Within GGA-PBEsol, the band of the O-H stretch of hydrogen-bonded OH bonded to two Al (the lower in wavenumber of 2 such; one mode per cell) on amorphous Al2O3 with 7.2 OH per nm² (1.1 nm² cell) (remark: not checked against measurements; one small patch, and a learned potential made the glass) is found to have an infrared intensity (per cell, field normal to the surface) of 68 km/mol.

Within GGA-PBEsol, the band of the symmetric C-H stretch of CH3 bonded to C (one mode per cell) at the reacting site after the step Hf-O-H* + ZnEt2 → Hf-O-ZnEt* + C2H6 (earlier: HfCl4 binds at O-H and loses Cl as HCl, then H2O replaces the grafted group's Cl with OH, releasing HCl (three times)) on OH-terminated α-cristobalite SiO₂(101) with 4.9 single Si-OH groups per nm² (cell covering 1.6 square nanometres) (remark: not checked against measurements; another conformer than in r2SCAN+rVV10; the product may have lower forms) is found to have an infrared intensity (per cell, field normal to the surface) of 0.6 km/mol.

Within r2SCAN+rVV10, the band of the antisymmetric Hf-N stretch of N bonded to two C and Hf (mixed with the N-C stretch of CH2 bonded to C and N; rock of CH3 bonded to N; one mode per cell) at the reacting site after the step O-H* + Hf(NEtMe)4 → O-Hf(NEtMe)3* + HNEtMe on Ge(100)-(2×1) surface made up of H–Ge–Ge–OH dimers with all OH groups on one side of the row (cell covering 1.3 square nanometres) (remark: not checked against measurements; the product may have lower forms) is found to have an infrared intensity (per cell, field normal to the surface) of 0.2 km/mol.

The band of the bend of CH bonded to two C and Ru (the 3rd highest in wavenumber of 7 such; 2 modes per cell) at the reacting site after the step RuCp2 → Ru(C5H5)* + C5H5* on uncovered (0001) face of ruthenium (cell covering 1.0 square nanometres) was studied in r2SCAN+rVV10 (remark: not checked against measurements; the product may have lower forms), where its infrared intensity (per cell, field normal to the surface) equals 0.0 km/mol.

Within rev-vdW-DF2, the band of the bend of OH bonded to Al and In (the higher in wavenumber of 2 such; one mode per cell) at the reacting site before the step O-H* + O-AlCl2* → (O)2AlCl* + HCl (earlier: AlCl3 monomer binds at O-H and loses Cl as HCl) on amorphous InGaZnO₄ with 6.9 OH/nm² (cell covering 1.2 square nanometres) (remark: not checked against measurements; one small patch, and a learned potential made the glass; other bonds also changed, which the equation doesn't show) is found to have an infrared intensity (per cell, field normal to the surface) of 6.6 km/mol.

The band of the scissor of NH2 bonded to Si (4 modes per cell) at the reacting site after the step N-H* + HfCl4 → N-HfCl3* + HCl on (101̄0) face of beta-Si₃N₄ carrying 4.5 NH₂ sites and 4.5 NH sites per nm² (cell covering 1.3 square nanometres) was studied in GGA-PBEsol (remark: not checked against measurements; the product may have lower forms), where its infrared intensity (per cell, field normal to the surface) equals 45 km/mol.

The band of the O-H stretch of weakly hydrogen-bonded OH bonded to Al (one mode per cell) at the reacting site after the step O-H* + HfCl4 → O-HfCl3* + HCl on AlN(101̄0) with 1 ML OH atop surface Al and 1 ML H atop surface N (one per site) (cell covering 0.9 square nanometres) was studied in GGA-PBEsol (remark: not checked against measurements; the product may have lower forms), where its infrared intensity (per cell, field normal to the surface) equals 17 km/mol.

The band of the C-O stretch of O bonded to C and W (mixed with the antisymmetric deformation of CH3 bonded to C; the higher in wavenumber of 2 such; one mode per cell) at the reacting site after the step Ru(dmbd)(CO)3 → Ru(dmbd)(CO)2* + CO* (dmbd = 2,3-dimethylbutadiene) on uncovered (110) face of tungsten (cell covering 1.1 square nanometres) was studied in rev-vdW-DF2 (remark: not checked against measurements; the product may have lower forms), where its infrared intensity (per cell, field normal to the surface) equals 7.2 km/mol.

The band of the antisymmetric deformation of CH3 bonded to Si (mixed with the antisymmetric deformation of CH3 bonded to Ga; 2 modes per cell) at the reacting site after the step Ga(CH3)3(g) → Ga(CH3)2* + CH3* (at two bonded surface atoms (bare Si and bare Si)) on otherwise H-covered Si(110) (1.3 nm² cell) was studied in GGA-PBEsol (remark: not checked against measurements; the product may have lower forms; rough, from few k-points), where its infrared intensity (per cell, summed over both in-plane directions) equals 20 km/mol.

Within GGA-PBEsol, the band of the symmetric Hf-O stretch of OH bonded to two Hf (mixed with the bend of OH bonded to two Hf; Hf-O stretch of OH bonded to two Hf; 2 modes per cell) at the reacting site after the step O-H* + HfCl4 → O-HfCl3* + HCl on hydroxyl-terminated monoclinic HfO₂(1̄11) with 2.3 terminal and 2.3 bridged OH per nm² (cell covering 1.3 square nanometres) (remark: not checked against measurements; the product may have lower forms; less sure, as it couples to atoms that were held) is found to have an infrared intensity (per cell, field normal to the surface) of 31 km/mol.

Within GGA-PBEsol, the band of the Mo-F stretch of F bonded to Mo and W (mixed with the W-F stretch of F bonded to Mo and W; 2 modes per cell) at the reacting site after the step WF4* → WF3* + F* (earlier: WF6 dissociates at its bond to F, then the fragment gives F to the face) on bare Mo(110) (1.1 nm² cell) (remark: not checked against measurements; the product may have lower forms) is found to have an infrared intensity (per cell, field normal to the surface) of 4.4 km/mol.

Within GGA-PBEsol, the band of the rock of CH3 bonded to Si (the highest in wavenumber of 3 such; 3 modes per cell) at the reacting site after the step N-H* + SiMe3(NMe2) → N-SiMe3* + HNMe2 on GaN(10-10), with one NH2 on each top Ga and one H on each top N (1.0 nm² cell) (remark: not checked against measurements; another conformer than in r2SCAN+rVV10; the product may have lower forms; rough, from few k-points) is found to have an infrared intensity (per cell, summed over both in-plane directions) of 260 km/mol.